Simulation summary

LAK predicts that In2CuPS2 (I-4m2, No. 119) (remark: doubtful: it includes the strain energy of another functional's geometry) has a formation energy of -0.7 eV atom⁻¹. PET-MAD-S 1.6 (machine-learned potential) gives Zn2CuMg (P6_3/mmc, No. 194) a cell volume per atom of 15 A^3/atom.